According to PBEsol on r2SCAN geometries, a recoiling Si atom in silicon (Si) in No. 227 (bonded to 4 Si, 144-atom cell at 0 K, kicked along [-0.49 -1 -0.87], 56° from pointing at a bonded neighbour, on a line that passes 1.4 Å from the Si atom 3.6 Å ahead, one trajectory after a recoil of 18.8 eV) (remark: not checked against measurements) has a maximum potential energy along the trajectory relative to the perfect crystal of 12.44 eV.

According to HSE06 on r2SCAN geometries, a recoiling Si atom in silicon nitride (Si3N4) (β-Si3N4 structure, bonded to 4 N, 182-atom cell at 0 K, kicked along [-0.11 -0.13 0.24 1], 23° from pointing at a bonded neighbour, on a line that passes 0.7 Å from the N atom 1.6 Å ahead, one trajectory after a recoil of 56.3 eV) (remark: not checked against measurements) has a maximum potential energy along the trajectory relative to the perfect crystal of 43.12 eV.